| crystal | symmetry | case | theory | remark | result | experiment |
|---|---|---|---|---|---|---|
| gillespite-type CaCrSi₄O₁₀ (001) | - | terminated by a half layer of Ca, with CrO₄ beneath | r²SCAN+U | - | vertical relaxation of surface calcium (negative towards the centre of the slab) -0.71 Å | - |
| tetragonal Sr₃Ti₂O₅F₄ (001) | I4/mmm | terminated by a half layer of F, with Sr beneath | r2SCAN | - | scalar surface stress ½ Tr f (positive if tensile) -0.3 N/m | - |
| diamond cubic Si | - | interstitial Mg atom (Mgᵢ) | r²SCAN with HSE06 band edges | further charges may be stable | (+2/+1) double donor level above the valence band 1.04 eV; (+2/+1) double donor level below the conduction band 0.11 eV; (+1/0) donor level above the valence band 1.12 eV; (+1/0) donor level below the conduction band 0.03 eV | Si (Fd-3m): defect level below the conduction band 107.5 meV, or 0.1075 eV (for Mg, double donor, interstitial, neutral Mg0), defect level below the conduction band 107 meV (for Mg, interstitial double donor, first ionization (0/+)), defect level below the conduction band 0.1075 eV (for Mg, donor, interstitial Mg(0)) |
| hexagonal Y₃CuGeS₇ (0001) | P6₃ | Ge-terminated, with 3 S beneath and, on the other side, S-terminated, with 3 Y beneath | r2SCAN | - | average surface energy 0.77 J/m^2; isotropic part of the mean tensile surface stress 1.2 N/m | - |
| m-HfO₂ | - | vacancy–C complex (V_O–C_O) | HSE06 | C_O–v_O(+6) may not be converged | magnetic moment (q = +6) 0 Bohr magnetons | - |
| orthorhombic tungsten iron boride WFeB | Pnma | dilute Cu solute | r2SCAN | it replaces Fe; with a chemical potential of 0.0 eV for the replaced atom | solution energy referenced to the solute's elemental chemical potential 0.94 eV | - |
| SrInF5 | C2/c | (110) surface, ending in F over F and F, from the bulk band edges | r2SCAN | - | E_vac − E_VBM 11.52 eV | - |
| monoclinic rubidium antimonide RbSb₂ (201̄) | C2/m | Sb-terminated, with Sb and Rb beneath | r²SCAN+rVV10 | - | vertical relaxation of surface antimony (negative towards the centre of the slab) -0.14 Å | - |
| triclinic NbS₃ | - | As dopant on a S site (As_S), site 2i at 0.04 0.13 0.84 | r²SCAN+rVV10 with HSE06 band edges | - | (+1/0) donor level above the valence band 0.58 eV; (+1/0) donor level below the conduction band 0.51 eV; (0/-1) acceptor level above the valence band 0.98 eV; (0/-1) acceptor level below the conduction band 0.12 eV | - |
| orthorhombic AgAlTeSe | I2₁2₁2₁ | interstitial H atom (Hᵢ) | r²SCAN+rVV10 with HSE06 band edges | - | (+1/-1) transition level above the valence band 1.05 eV; (+1/-1) transition level below the conduction band 1.01 eV | - |
| orthorhombic IrPTe | Pbca | Ir-site vacancy (V_Ir) | HSE06 | further charges may be stable | (0/-1) acceptor level above the valence band 0.65 eV; (0/-1) acceptor level below the conduction band 0.88 eV; (-1/-2) double acceptor level above the valence band 0.93 eV; (-1/-2) double acceptor level below the conduction band 0.60 eV; (-2/-3) triple acceptor level above the valence band 1.28 eV; (-2/-3) triple acceptor level below the conduction band 0.25 eV | - |
| monoclinic C₁₂H₁₀O₂PbS₂ (001) | P2₁/c | H-terminated, with H (out of HO), a half layer of H₂C₄, O (out of HO), C and C beneath | r²SCAN+rVV10 | - | occupied surface-state energy referenced to the valence band top 0.15 eV; scalar surface stress ½ Tr f (positive if tensile) 0.1 N/m | - |
| alpha-MnAs (0001) | - | terminated by a half layer of Mn, with As beneath | r2SCAN | - | local magnetic moment of the topmost Mn atoms 4.00 Bohr magnetons | - |
| monoclinic bismuth oxide Bi₂O₃ | P2₁/c | Mg dopant on a Bi site (Mg_Bi), site 4e at 0.07 0.13 0.16, in the growth that favours it most | r²SCAN with HSE06 band edges | further charges may be stable | E_form at the VBM (q = +1) 0.91 eV; E_form at the VBM (q = -1) 2.49 eV | - |
| orthorhombic magnesium zinc sulfide MgZnS₂ (110) | Pmc2₁ | MgZnS₂-terminated, with MgZnS₂ beneath, from the bulk band edges | r2SCAN | - | EA 3.21 eV | - |
| triclinic CdCON₂H₄Cl₂ | P1̄ | S dopant on a Cl site (S_Cl), site 2i at 0.19 0.69 0.99 | r²SCAN+rVV10 with HSE06 band edges | - | number of unpaired spins in charge state +1 2; number of unpaired spins in charge state 0 1; number of unpaired spins in charge state -1 0.00 | - |
| tetragonal B₂AsP (100) | P4̄m2 | BAs-terminated, with BP beneath, from the bulk band edges | HSE06 | - | EA 3.82 eV | - |
| Ba6SrZr(BO3)6 | R-3 | N on O's site, site 18f at 0.04 0.15 0.38 | r²SCAN with HSE06 band edges | - | number of unpaired spins in charge state +1 0.00; number of unpaired spins in charge state 0 1; number of unpaired spins in charge state -1 0.00 | - |
| Ba3NiIr2O9 | P63/mmc | (10-11) surface, ending in BaO over BaO and, on the other side, ending in Ni over Ba2O6 | r2SCAN | - | average surface energy 0.89 J/m^2; isotropic part of the mean tensile surface stress 0.5 N/m | - |
| tetragonal HfSiO₄ | I4₁/amd | Ti–Si complex (Ti_Hf–Si_Hf) | r2SCAN | the host may rearrange around Si_Hf–Ti_Hf(+2) | (+2/+1) double donor level above the valence band -0.23 eV | - |
| monoclinic Sr₂Ge₃O₈ (311̄) | C2/m | O-terminated, with O and Ge beneath, from the bulk band edges | HSE06 | - | E_vac − E_VBM 7.32 eV | - |
| orthorhombic MgGeN₂ | Pna2₁ | O dopant on a N site (O_N), site 4a at 0.06 0.61 0.37 | r²SCAN with HSE06 band edges | - | number of unpaired spins in charge state +1 0.00; number of unpaired spins in charge state 0 1; number of unpaired spins in charge state -1 0.00 | - |
| CaNi2As2 | I4/mmm | (001) surface, ending in half a plane of Ca over As | r2SCAN | - | vertical relaxation of surface calcium (negative towards the centre of the slab) -0.34 Å | - |
| rhombohedral Ba₇Al₁₀ intermetallic | R3̄m | (101̄1) surface, Al-terminated, with Al, Ba and 2 Al beneath | r2SCAN | - | work function φ 3.02 eV | - |